First-principles data

Ti$_{3}$TaIn$_{2}$ (110) (No. 123), film 9.3 angstroms in thickness | PET-OMat-S (machine-learned potential) | surface formation energy: 1.52 J m-2
TiRu3Al2 (P4/mmm), (101) surface, 11.4 Å film | r2SCAN+D3(BJ) (remark: doubtful: it includes the strain energy of another functional's geometry) | surface formation energy: 3.17 J m-2
Pt2Sn3 (R-3c), (10-11) surface, 11.1 Å film | DFT (r2SCAN) | surface formation energy: 1.04 J m-2
Sr$_{2}$Ga$_{3}$ (100) (No. 43), film 15.6 angstroms in thickness | SG4 (remark: doubtful: it includes the strain energy of another functional's geometry) | surface formation energy: 0.79 J m-2
AuIn$_{4}$Sb (11$\bar{2}$0) (No. 166), film 6.9 angstroms in thickness | HSE12s (remark: doubtful: it includes the strain energy of another functional's geometry) | surface formation energy: 0.44 J m-2
Ti$_{3}$NbFe$_{2}$ (110) (No. 123), film 6.2 angstroms in thickness | DFT-PBEsol | surface formation energy: 2.45 J m-2
W$_{2}$GeSi$_{3}$ (010) (No. 71), film 11.9 angstroms in thickness | SevenNet-l3i5 (machine-learned potential) | surface formation energy: 1.48 J m-2
Hf$_{2}$GaN (10$\bar{1}$0) (No. 194), film 13.8 angstroms in thickness | r2SCAN+SOC (remark: doubtful: it includes the strain energy of another functional's geometry) | surface formation energy: 2.51 J m-2
FeRh$_{5}$Ga$_{4}$ (110) (No. 123), film 8.4 angstroms in thickness | hybrid DFT (HSE06) (remark: doubtful: it includes the strain energy of another functional's geometry) | surface formation energy: 1.61 J m-2
LaRuSn (001) (No. 12), film 19.9 angstroms in thickness | BLYP (remark: doubtful: it includes the strain energy of another functional's geometry) | surface formation energy: 0.56 J m-2
Cs$_{2}$HgF$_{6}$ (110) (No. 225), film 12.8 angstroms in thickness | DFT (r2SCAN) | surface formation energy: 0.14 J m-2
ScAu$_{4}$ (001) (No. 87), film 8.1 angstroms in thickness | optB86b-vdW (remark: doubtful: it includes the strain energy of another functional's geometry) | surface formation energy: 1.63 J m-2
Na$_{2}$TiO$_{3}$ (001) (No. 15), film 10.0 angstroms in thickness | hybrid DFT (HSE06) | surface formation energy: 0.95 J m-2
ferroelectric orthorhombic ZrO$_{2}$ (110), film 10.9 angstroms in thickness | DFT (r2SCAN) | surface formation energy: 1.63 J m-2 [experimental value: ZrO2 (amorphous): mean surface energy 0.7 J/m² (surface enthalpy, derived from experimental data)]
TaW$_{3}$Mo$_{4}$ (010) (No. 71), film 8.9 angstroms in thickness | DFT-PBEsol | surface formation energy: 3.26 J m-2
CeRuSn (001) (No. 12), film 4.8 angstroms in thickness | DFT-PBEsol | surface formation energy: 1.30 J m-2